DFT results

r2SCAN+rVV10 predicts that zinc blende AlN with Sc on 29.2% of the cation sites (stress-free, one quasi-random Al34Sc14N48 cell) has a lattice constant a of 4.510 Å. r2SCAN+rVV10 predicts that the etch step (*O)3SiH + HF(g) + NH3(g) → (*O)2SiHF + *OH + NH3(g) (HF breaking the Si-O back bond, with NH3 as the proton's relay) on α-cristobalite SiO2(101) with 4.9 Si-H per nm² (1.63 nm² cell) (remark: not checked against measurements; a better way to the gas may need less) has an E_des of the gaseous product of 0.63 eV. r2SCAN+rVV10 gives the reaction HfCp(NMe2)3 → Hf(C5H5)(NMe2)2* + NMe2* (HfCp(NMe2)3 = (cyclopentadienyl)tris(dimethylamido)hafnium) at a full inhibitor layer of methanethiol (bound by MeSH → CH3S* + ½ H2; 6.3 per nm²), less one molecule per cell, on clean ruthenium (0001) surface (1.57 nm² cell) (remark: the inhibitors move aside, over an unknown barrier) a Bader net atomic charge of the reacting Ru at the saddle point of 0.24 e, a Bader net atomic charge of the reacting Hf at the saddle point of 2.31 e and a Bader net atomic charge of the reacting N at the saddle point of -1.10 e. r2SCAN+rVV10//rev-vdW-DF2 predicts that CCHCHCHCC on the Al-terminated (110) surface of Al3Ti (remark: the same calculation in rev-vdW-DF2 missed its lab check) has an E_f (vs. CH4(g), H2(g)) of 9.24 eV. r2SCAN on r2SCAN+rVV10 geometries gives a surface O atom (bonded to Ge, and to Hf of the adsorbate; 0.1 Å above the adsorbate-free surface's top heavy atom) beside the adsorbed product of the step O-H* + HfCl4 → O-HfCl3* + HCl on Ge(100)-2×1 surface saturated with H–Ge–Ge–OH dimers, all oriented the same way within a row (coverage 0.78 per nm²) (remark: the product may have lower forms) a Bader atomic charge q(O) in the electronic ground state of -1.20 e and an O Bader charge (core-hole state, incl. hole charge) of -0.74 e. rev-vdW-DF2//r2SCAN+rVV10 gives the reaction Ga(hfac)2* + F* + Hhfac(g) → Ga(hfac)3* + HF(g) at a top Ga atom (originally bonded to 3 F and 2 O) on fluorinated β-Ga2O3(010), with 11.6 F per nm² (1.37 nm² cell) (remark: not checked against measurements; a state may be metastable; crowded by its periodic images; the surface is metastable, as it has a lower form) a ΔE of ligand uptake of 0.73 eV. RPBE//r2SCAN+rVV10 gives the reaction O-ZnEt* + OH → O-Zn(OH)* + Et (ligand's substitution by a radical; following O-H* + ZnEt2 → O-ZnEt* + C2H6; the grafted Zn is bonded to one O and one OH of the surface) on hydroxylated wurtzite ZnO(0001), with 5.6 bridging OH per nm² (1.08 nm² cell) (remark: not checked against measurements; no saddle was found; the polar slab has an unscreened field; the surface has already gained unpaired spins) an activation barrier from the adsorbed state of 0.27 eV. HSE06 on r2SCAN geometries predicts that a Ga atom (bonded to 4 O at 1.82 to 1.86 Å) in In-Ga-Zn oxide (amorphous, 1:4:1 metal atomic ratio) (defect-free, quenched sample 1) (remark: such values missed their lab check; a learned potential made the glass) has a C_Q(⁷¹Ga) of 9.4 MHz. r2SCAN on r2SCAN+rVV10 geometries predicts that a free-standing (001) slab of polar orthorhombic (Pca21) ZrO2 with 6 cation layers (polar axis c, with 2 H2O taken up on each face per 27 Å² cell, faces named by its polarization as cut) (remark: not checked against measurements; the film left that phase as it relaxed, and what it became depends on the search; sensitive to the arrangement of H) has a difference in vacuum energy level, positively poled face minus negatively poled face of -0.34 eV. DFT (r2SCAN) predicts that an In atom (bonded to 6 O; 3.25 Å from the defect) at interstitial H (charge -1; as a hydroxyl; nearest metals Zn at 2.3 Å, Zn at 2.6 Å, In at 2.9 Å, In at 3.0 Å and In at 3.3 Å) in amorphous InGaZnO4 of low density (5.24 g/cm³) (remark: not checked against measurements; a learned potential made the glass; metals trap two of the electrons, and in HSE06 such forms are almost never as stable as charge +1; without the cell's charged background, about 0.2 eV higher per unit of positive charge; with the core hole its sign may differ) has an initial-state In 1s core-level binding energy shift relative to the In average in the defect-free film of -0.37 eV and an initial-state In 1s core-level binding energy shift relative to the same atom in the defect-free structure of 0.21 eV. hybrid DFT (HSE06) predicts that interstitial W in monoclinic HfO2 [P21/c] (charge -3, spin 1/2, about C1 symmetry, nucleus: W with 4 O at 2.09 to 2.23 Å and 6 Hf at 2.57 to 2.75 Å, part of the defect and with the most spin) (remark: transition-metal guests' couplings missed their lab check; this charge is never the stable one; much of the isotropic part may be the PAW potential's error; the PAW potential made test molecules' isotropic parts too large; the orbital term is left out, and may be large; the isotropic part lacks core polarization; in a test radical the isotropic part was over 25% off the all-electron value) has a ¹⁸³W hyperfine tensor principal value of smallest magnitude of 330 MHz, a ¹⁸³W A-tensor principal component with the second-largest absolute value of 352 MHz and a largest-magnitude principal value of the ¹⁸³W hyperfine tensor of 413 MHz. ωB97X-D3(BJ) gives the entrance-channel complex of the gas-phase Al(CH3)3 + c-(OSiH2OSiH2OSiH2OSiH2) → Al(OSiH2OSiH2OSiH2OSiH2CH3)(CH3)2 reaction (singlet; second reactant: a molecular model of a siloxane ring of four Si; surface modeled: silica) an entropy relative to the separated reactants at 298 K and 1 bar of -186.6 J/(mol K) and a Hirshfeld charge of the first reactant fragment of -0.21 e. DFT-PBEsol predicts that rutile TiO2 ((111) film at +2% biaxial strain, space group C2, the ideal rutile cell's axes a ≤ b) (remark: the same calculation in r2SCAN+rVV10 missed its lab check; functionals give different space groups; r2SCAN+rVV10 missed a lab check of how strain shifts anatase's soft mode; undoped rutile TiO2 comes out much too soft) has a soft phonon frequency for polarization along a of 77 1/cm, a soft-mode frequency along the b axis of 77 1/cm, a soft-mode frequency ω_s in the c direction of 64 1/cm, a soft-mode share of the a-axis lattice permittivity of 0.35, a fractional soft-mode contribution to ε_ion along b of 0.35 and a relative contribution of the soft mode to the lattice dielectric constant along c of 0.14. DFT-PBEsol predicts that Ni-doped monoclinic Hf0.5Zr0.5O2 (P21/c) with Ni on 9.38% of cation sites and charge-compensating vacancies on 4.69% of O sites (stress-free, one quasi-random Zr15Hf14Ni3O61 cell) (remark: not checked against measurements; the gap is narrow, which makes responses unsure) has a tr(ε_∞)/3 of 5.20. ωB97M-V//ωB97X-D3(BJ) gives the gas-phase dissociation SnClBr2⁺ → SnBr2⁺ + Cl (remark: not checked against measurements) a reaction energy for dissociation at 0 K of 3.05 eV. HSE06 ΔSCF on r2SCAN+rVV10 geometries predicts that a surface Al atom (bonded to F and 3 O, and to C of the adsorbate; 1.4 Å below the adsorbate-free surface's top heavy atom) beside intact adsorbed AlMe3 on amorphous Al2O3 with 7.2 F per nm² (coverage 0.90 per nm²) (remark: its lab check passed, but had no case like this; one small patch, and a learned potential made the glass; the surface is metastable, as it has a lower form; partly dissociated, with a bond stretched by over 18%; at best metastable, as a reacted form is lower; a bond of the surface opens) has an Al 2p3/2 binding energy shift relative to the substrate peak of -0.09 eV.